Computed values

Task: estimate the LC-ωPBE-D3(BJ)/SMD//B3LYP-D4 result for the tin-oxo resist model compound Sn(CH₃)(OH)₂-OSn(OH)₂CH₃ undergoing Sn–O cleavage by HCl in aqueous medium (+3 explicit H2O, 1 M etchant in already associated form, alternative to the lowest route found, entering ligand binds the metal first) (remark: this method missed its lab check; the vibrations don't confirm a saddle; the metal has fewer neighbors than in many solids, so may react far more easily than its film; the metal may hold too few waters; ωB97M-V's barriers on metals are below measured ones; forms with a further bridge, which can be much lower, were left out).
Answer: Gibbs energy barrier at 25 °C (largest rise from the reactants or any minimum reached first) 17.2 kJ/mol

Task: estimate the r2SCAN-D4/SMD//B3LYP-D4 result for the aqueous oxidation of the Si-H bond of Si-H at a corner of a ten-atom cage cut from silicon and capped with H, as on a (111) face (a cluster model of silicon) by peracetic acid with HF (3 further explicit waters, etchant at 1 mol/L, its parts already together, one-step oxidation) (remark: this method missed its lab check; another saddle is lower in this method).
Answer: Gibbs energy barrier at 25 °C (largest rise from the reactants or any minimum reached first) 84.7 kJ/mol and log10 of the Eyring rate per bond in s⁻¹ (25 °C, 1 mol/L of preassociated etchant) -2.0

Task: estimate the LC-ωPBE-D3(BJ)/SMD//B3LYP-D4 result for aqueous Si-O scission with H₂F₃⁻ as the etching species (Si(OSiH₃)₃-OSiH₃ cluster for SiO₂) (3 additional explicit water molecules, 1 M etchant, associative mechanism) (remark: this method missed its lab check).
Answer: Gibbs energy barrier at 25 °C (largest rise from the reactants or any minimum reached first) 62.0 kJ/mol and log10 of the Eyring rate per bond in s⁻¹ (25 °C, 1 mol/L of etchant) 1.9

Q: What does ωB97M-V/SMD//B3LYP-D4 give for the aqueous cleavage of the Al-O bond of Al(OH)2(H2O)-OSi(OH)3 (a cluster model of a silicate of Al) by acid hydrolysis with H3O⁺ (3 further explicit waters, etchant at 1 mol/L, hydrolysis) (remark: this method missed its lab check; the metal has fewer neighbors than in many solids, so may react far more easily than its film; the metal may hold too few waters; ωB97M-V's barriers on metals are below measured ones; forms with a further bridge, which can be much lower, were left out)?
A: The Gibbs energy barrier at 25 °C (largest rise from the reactants or any minimum reached first) is 47.9 kJ/mol and the log10 of the Eyring rate per bond in s⁻¹ (25 °C, 1 mol/L of etchant) is 4.4.